Simulation summary

tetragonal Al1 Ga2 P4 Sb1 in P-4m2, tetragonal | MACE-MPA-0 (machine-learned potential) | formation energy -0.25 eV/atom
rhombohedral O3 Sb1 Sc1 in R-3, rhombohedral | MACE-MPA-0 (machine-learned potential) (remark: doubtful: it relaxed to a cell whose proportions differ from the given one's by over 8%) | lowest optical phonon at the zone centre (negative if imaginary) 115.6 cm⁻¹
Lu5Sn3 in P63/mcm | DFT-PBEsol | bulk modulus 74 GPa
orthorhombic titanium cobalt nickel silicide (TiCoNi2Si8) in Cmmm, orthorhombic | DFT (r2SCAN) | density of states within about 0.4 eV of the Fermi level 0.324 states/eV per atom